[HSE] calcium bismuth tantalate (CaBi2Ta2O9) (I4/mmm): computed band gap = 3.6 eV
[HSE] Cu2In2TeS3 (C2): computed band gap = 1.2 eV
[r²SCAN] Ag2CdSiTe4 (I-42m): computed band gap = 0.7 eV
[HSE] Zn2Sn2As3N (C2): computed band gap = 0.3 eV